We ran DFT-r2SCAN on WNi₆Rh (I4/mmm) and found that its N_5d(EF) of W in states/(eV·W atom) is 0.79, its N_3d(EF) of Ni in states/(eV·Ni atom) is 1.07 and its N_4d(EF) of Rh in states/(eV·Rh atom) is 0.34.
We ran DFT-r2SCAN on Sr₂Ag₂Sn (C2/c) and found that its L* value is 80, its CIE a* is -2, its CIELAB yellow-blue coordinate b* is 3 and its C* (CIELAB color) is 3.
We ran r²SCAN+U on Na₃Ni₂GaO₆ (C2/m) and found that its cell volume per atom is 10.0 Å³/atom.
We ran r²SCAN+U shifted to the HSE06 gap on Na₂NiZr(P₂O₇)₂ (P1) and found that its static refractive index n(0) is 1.66, its high-frequency relative permittivity is 2.76, its refractive index at 589 nm is 1.68, its Δn(λ → ∞) is 0.033, its birefringence value (Δn) at λ = 589 nm is 0.036 and its V-number is 57.
We ran DFT-r2SCAN on La₆Ni₃Ag (P2₁/m) and found that its cell volume per atom is 28.7 Å³/atom.
We ran DFT-r2SCAN on Pd2Ag4Au3 (C2/m) and found that its elastic stiffness constant C11 is 183 GPa, its elastic stiffness constant C12 is 119 GPa, its elastic stiffness constant C13 is 103 GPa, its elastic stiffness constant C22 is 166 GPa, its elastic stiffness constant C23 is 126 GPa and its elastic stiffness constant C33 is 182 GPa.
When TlSc(SeO₄)₂ (C2/m) is calculated with DFT-r2SCAN, the electric field gradient (EFG) Vzz at selenium nuclei is -5.89 ×10²¹ V/m² and the η of the EFG at Se is 0.22.
When BaZnSiS₄ (Fdd2) is calculated with r²SCAN+rVV10, the hole effective mass along the c axis is 0.77 m0, the a-axis hole effective mass is 1.5 m0 and the hole effective mass along the b axis is 44 m0.
We ran DFT-r2SCAN on LaNi₂In₅ (Immm) and found that its 5s orbital population per In atom (occupied states) is 1.1, its band center ε_5s − EF of occupied In states is -5.96 eV, its 5p orbital population per In atom (occupied states) is 2.1 and its band center ε_5p − EF of occupied In states is -3.44 eV.
We ran r²SCAN+U+rVV10 on Mo₃SCl₇ (P3m1) and found that its average Bader charge of Mo is 1.66 e, its average Bader charge of S is -0.82 e and its average Bader charge of Cl is -0.59 e.
We ran DFT-r2SCAN on Ti2Fe2Co2InGa (P-4m2) and found that its 3d orbital population per Ti atom (occupied states) is 3.0, its band center ε_3d − EF of occupied Ti states is -1.81 eV, its 3d orbital population per Fe atom (occupied states) is 6.9, its band center ε_3d − EF of occupied Fe states is -1.92 eV, its 3d orbital population per Co atom (occupied states) is 7.9 and its band center ε_3d − EF of occupied Co states is -2.01 eV.
We ran DFT-r2SCAN on Ca₂RhTiO₆ (P2₁/c) and found that its electric field gradient (EFG) Vzz at titanium nuclei is -0.67 ×10²¹ V/m², its η of the EFG at Ti is 0.80, its abs(CQ) for Ti is 3.99 MHz and its maximum titanium nuclear quadrupole resonance (NQR) frequency is 0.796 MHz.
We ran r²SCAN+rVV10 shifted to the HSE06 gap on RbOsHBr₆ (P1) and found that its n (λ = 589 nm, E at 25° to b) is 1.96, its index of refraction at 589 nm for light polarized 36° from the c-axis is 2.34 and its index of refraction at 589 nm along a principal axis tilted 48° from a is 2.53.
When RbSc₂Cl₆ (C2/m) is calculated with r²SCAN+rVV10, the electron effective mass perpendicular to the bc plane is 2.4 m0, the electron m* (∥ b) is 15 m0 and the effective mass of electrons along the crystallographic c axis is 35 m0.
When TiCoNiIn (F4̄3m) is calculated with DFT-r2SCAN, the average Bader charge of Ti is 1.35 e, the average Bader charge of Co is -0.57 e, the average Bader charge of Ni is -0.80 e and the average Bader charge of In is 0.02 e.
When LaCrPoO₆ (P3̄1c) is calculated with DFT-r2SCAN, the magnetic moment per atom is 0.00 Bohr magnetons per atom.
We ran r²SCAN+rVV10 on KPaBr₅ (C2/c) and found that its cell volume per atom is 36.4 Å³/atom.
When Ti₅S₄ (I4/m) is calculated with DFT-r2SCAN, the density of states at the Fermi level is 0.82 per eV per atom.
We ran r²SCAN+rVV10 shifted to the HSE06 gap on Cs₂Nd₂PaSe₆ (C2/m) and found that its static refractive index n(0) is 2.17, its high-frequency relative permittivity is 4.70, its refractive index at 589 nm is 2.40, its Δn(λ → ∞) is 0.154, its birefringence value (Δn) at λ = 589 nm is 0.356 and its E_onset (direct absorption, α = 1/μm) is 2.08 eV.
We ran DFT-r2SCAN on TiFeAl (Pnma) and found that its net magnetization is 0.26 T and its electron spin polarisation at εF is -39 %.
When CaTaRh₂ (P4/mmm) is calculated with DFT-r2SCAN, the L* value is 73, the CIE a* is -1, the CIELAB yellow-blue coordinate b* is -4 and the C* (CIELAB color) is 4.
When Na₃AlBi₂ (Ibam) is calculated with r²SCAN+rVV10, the splitting of the top two valence bands is 0.04 eV.
When Cs₃Ba₂US₆ (C2/m) is calculated with r²SCAN+rVV10, the elastic stiffness constant C44 is 16.5 GPa, the elastic stiffness constant C55 is 18.4 GPa, the elastic stiffness constant C66 is 19.0 GPa, the elastic stiffness constant C15 is -4.8 GPa, the elastic stiffness constant C25 is 6.5 GPa and the elastic stiffness constant C35 is 1.4 GPa.
We ran r²SCAN shifted to the HSE06 gap on BaSeO₃ (P2₁/m) and found that its index of refraction at 589 nm for light polarized 17° from the c-axis is 1.76, its refractive index n along [010] at λ = 589 nm is 1.88 and its index of refraction at 589 nm along a principal axis tilted 34° from a is 1.90.
We ran DFT-r2SCAN on ordered Pd₂Sn₀.₅Si₀.₅ (Pnma) and found that its N_4d(EF) of Pd in states/(eV·Pd atom) is 0.11, its N_5s(EF) of Sn in states/(eV·Sn atom) is 0.061, its N_5p(EF) of Sn in states/(eV·Sn atom) is 0.26 and its N_3p(EF) of Si in states/(eV·Si atom) is 0.24.
When Sr₂Zn₃Ga (Fmmm) is calculated with DFT-r2SCAN, the electric field gradient (EFG) Vzz at gallium nuclei is 5.03 ×10²¹ V/m², the η of the EFG at Ga is 0.18, the abs(CQ) for Ga is 20.8 MHz and the maximum gallium nuclear quadrupole resonance (NQR) frequency is 10.4 MHz.
When LuTeAt (Pmmn) is calculated with r²SCAN+rVV10, the me* along a is 0.46 m0, the electron m* (∥ b) is 0.58 m0 and the effective mass of electrons along the crystallographic c axis is 1.1 m0.
We ran r²SCAN+rVV10 on KAg₃TiS₄ (P4̄3m) and found that its cell volume per atom is 25.4 Å³/atom.
We ran DFT-r2SCAN on Au₇Bi₂ (R3̄m) and found that its optical absorption per unit volume of a small spherical particle in water between 400 and 700 nm is 15 μm²/μm³ and its optical absorption per unit volume of a small spherical particle in water between 700 and 1350 nm is 3.8 μm²/μm³.
We ran r²SCAN+rVV10 on LiNd₅Se₈ (I4̄) (remark: 4f levels left out) and found that its energy above hull (E_hull) is 6 meV per atom and its density is 6.48 g/cm³.
When NaSrHoBr6 (P-31c) is calculated with r²SCAN+rVV10, the 5d orbital population per Ho atom (occupied states) is 1.7, the 4p orbital population per Br atom (occupied states) is 5.6 and the band center ε_4p − E_VBM of occupied Br states is -1.29 eV.
When C₉H₈N₂O (P2₁) is calculated with r²SCAN+rVV10, the energy above hull (E_hull) is 211 meV per atom, the cohesive energy (E_coh) is 5.12 eV atom⁻¹ and the density is 1.52 g/cm³.